Simulation summary

When an O atom (bonded to 1 In and 2 Ga; 2.83 Å from the defect) at an O vacancy holding one H (charge +1; as H on metal; the missing O was bonded to 1 In and 3 Ga; nearest metals Ga at 1.9 Å, Ga at 2.1 Å, Ga at 2.5 Å, In at 2.5 Å and Ga at 3.2 Å) in a-In–Ga–Zn–O with cation ratio In:Ga:Zn = 1:4:1 is calculated with r2SCAN (remark: not checked against measurements; a learned potential made the glass; without the cell's charged background, about 0.2 eV higher per unit of positive charge; with the core hole its sign may differ), the O 1s binding energy shift in the initial-state approximation, relative to the O mean in the pristine film is 0.38 eV and the defect-induced initial-state shift in the O 1s binding energy of the same atom is -0.10 eV.
When a C atom (bonded to H, O and 2 C) of intact adsorbed AlMe2(OiPr) on bare Al(111) (coverage 0.91 per nm²) is calculated with r2SCAN ΔSCF on r2SCAN+rVV10 geometries (remark: not checked against measurements), the core-level C 1s binding-energy shift (relative to C bonded to H, O and 2 C in gaseous AlMe2(OiPr), after adding the adsorbate-free surface's work function) is -1.08 eV, the initial-state part of the C 1s shift (relative to C bonded to H, O and 2 C in gaseous AlMe2(OiPr), after adding the adsorbate-free surface's work function) is 1.01 eV and the final-state (screening) part of the C 1s shift (relative to C bonded to H, O and 2 C in gaseous AlMe2(OiPr), after adding the adsorbate-free surface's work function) is -2.09 eV.
We ran optB88-vdW//rev-vdW-DF2 on Ni(dmap) adsorbed on Al-terminated NiAl(100) (dmap: 1-dimethylamino-2-propoxide) (remark: the same calculation in rev-vdW-DF2 missed its lab check) and found that its E_form (ref. Ni(s), CH4(g), H2O(g), NH3(g), H2(g)) is 1.20 eV.
When the C-Al pair (C_Si–Al_Si) in 4H-CSi (4H polytype, charge 0, spin 1/2, on the quasi-cubic site of Si and the quasi-cubic site of Si, about C1 symmetry, nucleus: Si with 4 C at 1.86 to 1.94 Å, 1.94 Å from the atom with the most spin) is calculated with HSE06, the local spin population from Voronoi analysis is 0.002 electrons, the net s-electron spin within the atom's projector augmented-wave sphere is -0.003 electrons, the p-projected spin magnetization within the atom's PAW sphere is -0.005 electrons and the integrated d spin density inside the atomic PAW sphere is 0.008 electrons.
We ran B3LYP-D4/C-PCM with 12 explicit outer waters on the [Fe(C3H4N2)2(OH)(H2O)3]²⁺ complex in water (octahedral, sextet, ligand bound by 2 ring N, protonated at ring N ×2; ligand, in any protonation state: pyrazole) and found that its mean iron–ring nitrogen bond length is 2.111 Å, its Fe–O(H) bond length (avg.) is 1.857 Å, its ⟨r(Fe–OH2)⟩ is 2.123 Å, its count of donated hydrogen bonds to outer-sphere water is 9 and its no. of H-bonds accepted from outer H₂O is 2.
When diffusion of interstitial I in cubic Ni3Si [Pm-3m] (lowest-energy state has I occupying a Si site with that Si displaced, partial pressures of HI and H2 both 1 bar, assuming dilute solution and no compound) is calculated with r2SCAN+rVV10 + harmonic transition-state theory on rescaled r2SCAN geometries and vibrations (remark: not checked against measurements; the lowest interstitial has a host atom off its site, which may take a high barrier to reach; the whole cell distorts with the interstitial, so it may depend much on the cell's size; the small cell strains the interstitial, raising its energy; the small cell strains the saddle, raising its energy; one saddle of the network is mostly a move of host atoms, with an assumed prefactor; a lower path may have been missed; reaching this path from the most stable site may cost more), the log10 permeability in atoms/(m·s) at 100 °C is -118.8, the log10 permeability in atoms/(m·s) at 400 °C is -58.4 and the log10 permeability in atoms/(m·s) at 800 °C is -30.2.
We ran r2SCAN with semicore states on an In atom (bonded to 5 O at 2.08 to 2.20 Å) in amorphous In-Ga-Zn oxide (In:Ga:Zn = 2:3:1) (defect-free, quenched sample 4) (remark: such values missed their lab check, which had only other elements; a learned potential made the glass) and found that its ¹¹⁵In quadrupole coupling C_Q (eQV_zz/h) is -208 MHz.
When the band of the symmetric N-C stretch of CH3 bonded to N (5 modes per cell) at the reacting site after the step Ta(NMe2)5 → Ta(NMe2)4* + NMe2* on bare Ru(0001) (1.0 nm² cell) is calculated with r2SCAN+rVV10 (remark: not checked against measurements; the product may have lower forms), the IIR per cell (E ⊥ surface) is 69 km/mol.
When the band of the skeletal bend at Si bonded to Cl, two O and Si (mixed with the symmetric Si-Cl stretch of Cl bonded to Si; one mode per cell) at the reacting site after the step O-Si(SiCl3)Cl2* + H2O → O-Si(SiCl3)Cl(OH)* + HCl (earlier: Si2Cl6 binds at O-H and loses Cl as HCl; SiCl3 = trichlorosilyl) on amorphous InGaZnO4 surface with 6.9 OH groups per nm² (A_cell = 1.2 nm²) is calculated with r2SCAN+rVV10 (remark: such values missed their lab check in r2SCAN+rVV10; one small patch, and a learned potential made the glass; the product may have lower forms), the ν̃_harm is 415 1/cm and the harmonic frequency ω of the deuterated analog (D for H) is 412 1/cm.
We ran ωB97M-V/SMD//B3LYP-D4 on the first reaction intermediate formed when the HF2⁻ ion cleaves the Si-O bond of SiF3-OSiH3 (a model cluster for SiO2) in aqueous solution (4 further explicit waters, etchant at 1 mol/L, associative path; at this point: adduct) and found that its Wiberg bond index of the Si–O bond to the leaving group is 0.70, its IAO net charge q(Si) of the central atom is 2.05 e and its IAO atomic charge on the departing O atom is -1.03 e.
We ran HSE06 on r2SCAN geometries on an O atom (bonded to 4 Zn; 3.40 Å from the defect) at interstitial H (charge -1; as a hydroxyl; nearest metals In at 2.5 Å, Zn at 2.5 Å, Zn at 2.6 Å, Zn at 2.6 Å and Zn at 2.7 Å) in a-InZnO (In:Zn = 1:3) (remark: such values missed their lab check; a learned potential made the glass; it may ionize in a larger cell; metals trap two of the electrons, and in HSE06 such forms are almost never as stable as charge +1; includes a lasting rearrangement of the glass) and found that its ¹⁷O quadrupolar coupling constant C_Q is 1.60 MHz.
When the Co(OAc)2 + OAc dissociation channel of the isolated Co(OAc)3 molecule is calculated with B2GP-PLYP-D3(BJ)//ωB97X-D3(BJ) (remark: not checked against measurements), the BDE(0 K) is 1.84 eV.
When a Ge•(Si₂Ge) dangling bond near the relaxed Si0.5Ge0.5(001)/SiO2 boundary (0.5 Å into the Si0.5Ge0.5 from interface 2, total charge 0, reaction: Ge• + HF → Ge-F + H) is calculated with HSE06 (remark: one path at one site in one model; not checked against measurements), the reaction energy from isolated reactants to isolated products is 1.15 eV.
We ran rev-vdW-DF2 on a bilayer of HfSSe (S-Hf-Se from the bottom) on GaSe in AbbA AcB stacking (sites lettered from the bottom, anions in capitals, strained to a common lattice) (remark: not checked against measurements) and found that its dipole potential step (upper vacuum relative to lower vacuum) is -140.1 mV.
When the vacancy-Ta pair (V_O–Ta_Hf) in ordered Hf0.5Zr0.5O2 [Pc] (polar orthorhombic phase, Hf and Zr in alternate (001) planes, charge 0, spin 1/2, on the O site with 2 Hf and 2 Zr at a mean 2.19 Å, about C1 symmetry, nucleus: Zr with 6 O at 2.07 to 2.36 Å, 3.27 Å from the atom with the most spin) is calculated with PBEsol on HSE06 geometries (remark: not checked against measurements), the ⁹¹Zr quadrupole coupling constant CQ is -18.8 MHz.
When Sc(N(CH3)2)3 adsorbed on Al/Sc-terminated Al3Sc(111) precovered with 3.4 N(CH3)2 per nm² (2.03 nm² cell) is calculated with rev-vdW-DF2 (remark: the layer rearranges into a higher form than its reference, and a lower one may exist; an adsorbed state may be short-lived), the shortest Sc–Al bond length between adsorbate and surface is 2.85 Å, the minimum Sc-Sc bond length between adsorbate and surface is 3.49 Å, the shortest N–Sc bond length between adsorbate and surface is 2.25 Å, the intra-adsorbate Sc–C bond length is 2.72 Å, the largest Sc-N bond length inside the adsorbate is 2.27 Å and the largest C-N bond length inside the adsorbate is 1.47 Å.
We ran RPBE on nickel at the Σ9 (114)[1-10] symmetric tilt grain boundary in fcc rhodium (solute concentration at the boundary of 1 atom/1.23 nm²) (remark: only its sign in r2SCAN was checked against measurements; the fracture surfaces are metastable) and found that its change in Griffith work of interfacial separation per solute atom (Rice-Wang, negative if embrittling), solute at the energetically preferred site on either fracture surface is -0.05 eV.
We ran transition-state theory on r2SCAN+rVV10 on the reaction Si-C + CH3OH → Si-OCH3 + H-C of one molecule with one Si-C bond in amorphous SiC:H with a hydrogen content of 42 at.% (simulation cell Si40C44H60) (low-product bond of 1.89 Å, the attacked Si in 4-fold C coordination, the leaving C linked to 1 H and 3 Si at 84°, 113° and 116° to the bond) (remark: not checked against measurements; the glass is a bond-switching model; no tunnelling or back reaction) and found that its log10 of the frequency factor in s⁻¹ at 25 °C, zero-point term included is 12.8, its common logarithm of the rate constant in s⁻¹ at T = 400 °C, given a molecule neighboring the bond is -0.3, its lg r at 400 °C (reaction frequency r per bond in s⁻¹, gas uptake equilibrated at 1 bar) is -9.6, its log10 of the frequency factor in s⁻¹ at 400 °C, zero-point term included is 12.5, its common logarithm of the rate constant in s⁻¹ at T = 900 °C, given a molecule neighboring the bond is 5.1 and its lg r at 900 °C (reaction frequency r per bond in s⁻¹, gas uptake equilibrated at 1 bar) is -3.8.
We ran r2SCAN+rVV10 on r2SCAN geometries on one impact of a neutral 50 eV Ar atom on clean Cu(111) dosed with 9.1 Cl atoms per nm² (incident along the normal, aimed at a point 0.1 Å from the highest atom, which is Cl, on a line that passes 0.11 Å from Cl 1.6 Å above the top and 1.10 Å from Cu 0.4 Å below the top, slab at 0 K, at the moment of the greatest force on the projectile) (remark: not checked against measurements; one trajectory, not a mean) and found that its potential energy referenced to the undisturbed surface and a distant projectile is 24.74 eV.
We ran LDA on vacancy-compensated Mg-doped Pca2₁ Hf0.5Zr0.5O2, Mg on 6.25% of cation sites and vacancies on 3.12% of O sites (ε = +2% (biaxial), (001) film, Hf15Zr15Mg2O62 SQS supercell, uniform P reversal, oxygen moving across the cation planes via a Pbcm structure) (remark: the same calculation in r2SCAN+rVV10 missed its lab check; real films switch at far lower fields) and found that its intrinsic coercive field from the maximum slope of the switching path, forward is 27.0 MV/cm and its Ec (intrinsic, max. path slope, backward) is 11.8 MV/cm.
When a surface Zn atom (bonded to 3 O, and to N of the adsorbate; 1.3 Å below the adsorbate-free surface's top heavy atom) beside reacted trisilylamine (split into H8NSi3 (on O and Zn) and H (on Zn)) on hydroxylated (0001) surface of wurtzite ZnO with 5.6 bridging OH groups per nm² (surface concentration Γ = 0.92 nm⁻²) is calculated with HSE06 ΔSCF on r2SCAN+rVV10 geometries (remark: its lab check passed, but had no case like this; the slab has an unscreened polarization field; the slab's own field lowers the top's lines by roughly 0.2 eV against the substrate's; its calibration, in a metal, may not carry over; other products may be lower), the binding energy Eb of the zinc 2p3/2 level with respect to the vacuum level of the surface without adsorbates (calibrated to one measured line) is 1024.49 eV.
When the protolytic cleavage of a ligand from HfF4 by HN(CH3)2 yielding Hf(N(CH3)2)F3 and HF in the gas phase is calculated with collision-limit rate theory on ωB97M-V//ωB97X-D3(BJ) (remark: this method missed its lab check on rates; no saddle was found, and the real rate may be far lower; the pair may be trapped as a complex; a second search found a slower path, over a saddle), the upper-bound log₁₀[k∞(100 °C)/(cm³ molec⁻¹ s⁻¹)] is -24.0, the upper-bound log₁₀[k∞(200 °C)/(cm³ molec⁻¹ s⁻¹)] is -20.9, the upper-bound log₁₀[k∞(300 °C)/(cm³ molec⁻¹ s⁻¹)] is -18.9 and the upper-bound log₁₀[k∞(400 °C)/(cm³ molec⁻¹ s⁻¹)] is -17.5.
When an O vacancy with 2 N in place of 2 O beside it near the interface of orthorhombic Hf0.5Zr0.5O2(100) on amorphous SiO2 (0.7 Å beyond interface 1, inside orthorhombic Hf0.5Zr0.5O2) is calculated with HISS (remark: one site in one model; a metastable level in HSE06; involves a charge at which two N have bonded as N2 or its anion; the defect moves or rebonds away from this site; includes a wider rearrangement of the stack; the same calculation in HSE06 missed its lab check), the Fermi energy, from the orthorhombic Hf0.5Zr0.5O2 VBM, at which charge states +5 and +4 are equally stable is 1.82 eV, the Fermi energy, from the orthorhombic Hf0.5Zr0.5O2 VBM, at which charge states +3 and +2 are equally stable is 4.21 eV and the Fermi energy, from the orthorhombic Hf0.5Zr0.5O2 VBM, at which charge states +2 and +1 are equally stable is 4.74 eV.
When the gas-phase dissociative ionization e⁻ + LaH(OEt)2 → La(OEt)2⁺ + H + 2 e⁻ is calculated with ωB97M-V//ωB97X-D3(BJ) (remark: not checked against measurements), the reaction threshold energy from thermochemistry at 0 K is 7.56 eV.
When the Li-N pair (Li_i–N_O) in monoclinic HfO2 [P21/c] (charge -1, spin 1/2, on the O site with 4 Hf at a mean 2.20 Å, about C1 symmetry, nucleus: N with 1 Li at 2.04 Å and 4 Hf at 2.13 to 2.23 Å, part of the defect, 3.95 Å from the atom with the most spin) is calculated with r2SCAN on HSE06 geometries (remark: this charge is never the stable one), the ¹⁴N nuclear quadrupole coupling constant is 0.53 MHz and the local spin population from Voronoi analysis is 0.003 electrons.
We ran HSE06 on defect complex of an oxygen vacancy and an added nitrogen atom near the a-HfO2/a-In2O3 heterointerface (1.3 angstroms inside the In2O3 (amorphous) from interface 1) (remark: one site in one model; the glass itself may hold the carrier; the passivant doesn't stay bonded at the defect; the defect moves or rebonds away from this site; includes a wider rearrangement of the stack; an unsure charge correction; this method missed its lab check) and found that its ε(+5/+4) − E_VBM, a-In2O3 is 1.56 eV.
We ran HSE06 on carbon substituting for oxygen near the interface of amorphous HfO2 on amorphous InGaZnO4 (3.1 angstroms inside the InGaZnO4 (amorphous) from interface 1) (remark: one site in one model; a metastable level; the glass itself may hold the carrier; includes a wider rearrangement of the stack; this method missed its lab check) and found that its ε(+1/0) − E_VBM, a-InGaZnO4 is 2.50 eV and its ε(-1/-2) − E_VBM, a-InGaZnO4 is 2.61 eV.
We ran r2SCAN with half a core hole on the mean spectrum of 8 random O atoms in a-InGaO (In:Ga = 2:1) (defect-free quenched configuration #3, spectral broadening 1 eV, measured ZnO peak used as the energy calibration standard) (remark: not checked against measurements; a learned potential made the glass) and found that its cross section at the 1st of 3 maxima in the O K-edge NEXAFS spectrum is 1.01 Mb, its O K-edge XAS peak cross-section (peak 2 of 3) is 0.76 Mb and its maximum cross-section of the 3rd of 3 peaks in the O K-edge absorption spectrum is 0.90 Mb.
When Br at a substitutional site (Br_Si) in Si (charge state +1) is calculated with HSE06 (partly with r2SCAN force constants) + T-matrix (remark: not checked against measurements; rough, as its electronic state depends on the k-points), the lowest resonant phonon-scattering frequency, sharp or broad, from the scattering phase shifts is 2.0 THz.
We ran HSE06 on Ca on Y's site next to Zr on Y's site in cubic Y2O3 [Ia-3] (in its lowest form at each charge) (remark: not checked against measurements) and found that its minimum principal component of the elastic dipole tensor for q = 0 (positive = expansive) is -6.2 eV, its middle principal value of the elastic dipole tensor Pij at q = 0 (positive = expands the crystal) is -4.8 eV and its maximum eigenvalue of the elastic dipole tensor Pij for q = 0 (positive = expansive) is -3.3 eV.
When a surface Al atom (bonded to 3 N, and to Co of the adsorbate; 0.1 Å above the adsorbate-free surface's top heavy atom) beside reacted dicobalt hexacarbonyl tert-butylacetylene (rearranged) on AlN(10-10) (clean surface) (surface concentration Γ = 0.59 nm⁻²) is calculated with r2SCAN+rVV10 (remark: other products may be lower), the shortest Al–N bond length is 1.85 Å, the maximum Al–N bond length is 1.98 Å and the Al–Co bond length to the adsorbate is 2.44 Å.
When the reaction Al(CH3)3* → Al(CH3)2* + CH3* on Al-terminated θ-CuAl2(001) precovered with 1.1 iPr-amd per nm² (1.83 nm² cell, iPr-amd: N,N'-diisopropylacetamidinate) is calculated with harmonic transition-state theory on RPBE//rev-vdW-DF2 (remark: the reactant is unbound in this method, so this means little), the log10 of the forward rate constant in s⁻¹ at 200 °C is 9.0, the log10 of the forward rate constant in s⁻¹ at 300 °C is 9.5 and the log10 of the forward rate constant in s⁻¹ at 400 °C is 9.9.